| Formula | System | Method | Remark | Result |
|---|---|---|---|---|
| the reaction TiCpCl3* + Al(CH3)2* → TiCpCl2* + Al(CH3)2Cl* on Al-terminated γ-TiAl(110) | - | harmonic transition-state theory on optB88-vdW//rev-vdW-DF2 | the same calculation in rev-vdW-DF2 missed its lab check on barriers; only an estimate, as no saddle converged | 200 °C forward rate constant per site at unit coverages, log10(k/s⁻¹) 10.9; 300 °C forward rate constant per site at unit coverages, log10(k/s⁻¹) 10.9; 400 °C forward rate constant per site at unit coverages, log10(k/s⁻¹) 10.9; log₁₀(k_−1/s⁻¹), reverse step, per site with θ = 1 for each reacting adsorbate, T = 300 °C 3.3 |
| Mo(110) (clean surface) | reaction Si(OH)(OtBu)3 → Si(OH)(OtBu)2* + OtBu* (Si(OH)(OtBu)3 = tris(tert-butoxy)(hydroxy)silane), 1.12 nm² cell, gas at 10 Pa | transition-state theory on rev-vdW-DF2//r²SCAN+rVV10 | this method missed its lab check on sticking probabilities; crowded by its periodic images; with estimated vibrations | log10(k_−1/s⁻¹) for the reverse step at 250 °C -1.2; log10 of the reactive sticking coefficient at 250 °C 0.0 |